Rb₃FeS₃ in Cmce, No. 64
functional: r2SCAN+rVV10
calculated minimum direct band gap: 1.61 eV

C₇H₄O₂SZn in C2/c, No. 15
functional: r2SCAN+rVV10 shifted to the HSE06 gap
lowest photon energy with direct absorption coefficient α_dir ≥ 1 μm⁻¹: 3.75 eV
calculated absorption onset relative to the band gap: 0.04 eV
lowest photon energy with direct absorption coefficient α_dir ≥ 10 μm⁻¹: 4.12 eV
direct absorption coefficient at 589 nm: 0.00 per μm
ideal solar cell efficiency for a 0.5 μm thick absorber with direct absorption only: 0.4 %